First-principles data

1. clean alpha-Al₂O₃ (1-102), ordered monolayer of the sulfonic acid C10H5F17O3S (R-SO3H → RSO3* + H*, R = 1H,1H,2H,2H-perfluorodecyl, H* on a surface anion), packing density 2.05 molecules/nm², 1 per supercell: rev-vdW-DF2 (remark: not checked against measurements) reaction energy per molecule (from the uncoated surface and the gas, negative if favourable) -4.02 eV, reaction energy per area (from the uncoated surface and the gas, negative if favourable) -8.3 eV/nm²
2. clean RuAl(110) surface, ordered monolayer of the thiol C11H22S (R-SH → RS* + ½ H2, R = undec-10-enyl), packing density 3.19 molecules/nm², 2 per supercell: r²SCAN+rVV10 on rev-vdW-DF2 geometries (remark: not checked against measurements; r2SCAN+rVV10's magnetism here may be an artefact) reaction energy per molecule (from the uncoated surface and the gas, negative if favourable) -3.00 eV, work function of the uncoated surface 4.82 eV
3. pristine (111) facet of Ir, ordered monolayer of C6H6O (R-OH → RO* + ½ H2, R = phenyl), packing density 3.93 molecules/nm², 2 per supercell: rev-vdW-DF2 (remark: not checked against measurements; a thicker slab probably binds a little more strongly; a ring has leant over, and binds through its carbons) reaction energy per molecule (from the uncoated surface and the gas, negative if favourable) -0.95 eV, reaction energy per area (from the uncoated surface and the gas, negative if favourable) -3.7 eV/nm²
4. uncovered (110) surface of GeO₂ with the rutile structure, ordered monolayer of the carboxylic acid C5H10O2 (R-COOH → RCOO* + H*, R = butyl, H* on a surface anion), packing density 4.2 molecules/nm², 3 per supercell: BEEF-vdW on rev-vdW-DF2 geometries (remark: not checked against measurements; sensitive to the slab's thickness; protons moved, so the layer isn't quite the equation's product) reaction energy per molecule (from the uncoated surface and the gas, negative if favourable) -1.44 eV
5. pristine (110) facet of Ta, ordered monolayer of the phosphonic acid C4H11O3P (R-PO(OH)2 → RPO3* + H2, R = butyl), packing density 4.35 molecules/nm², 1 per supercell: rev-vdW-DF2 (remark: not checked against measurements) reaction energy per molecule (from the uncoated surface and the gas, negative if favourable) -4.08 eV, reaction energy per area (from the uncoated surface and the gas, negative if favourable) -17.7 eV/nm², work function of the uncoated surface 5.03 eV
6. bare tetragonal SrTiO3(001), SrO-ended, ordered monolayer of the sulfonic acid C6H6O3S (R-SO3H → RSO3* + H*, R = phenyl, H* on a surface anion), packing density 3.3 molecules/nm², 1 per supercell: rev-vdW-DF2 (remark: not checked against measurements) reaction energy per molecule (from the uncoated surface and the gas, negative if favourable) -3.08 eV, reaction energy per area (from the uncoated surface and the gas, negative if favourable) -10.2 eV/nm²
7. pristine anatase TiO₂(101), ordered monolayer of the phosphonic acid C12H24F3O3P (R-PO(OH)2 → RPO3H* + H*, R = 12,12,12-trifluorododecyl, H* on a surface anion), packing density 3.88 molecules/nm², 3 per supercell: r²SCAN+rVV10 on rev-vdW-DF2 geometries (remark: not checked against measurements; protons moved, so the layer isn't quite the equation's product) reaction energy per molecule (from the uncoated surface and the gas, negative if favourable) -3.23 eV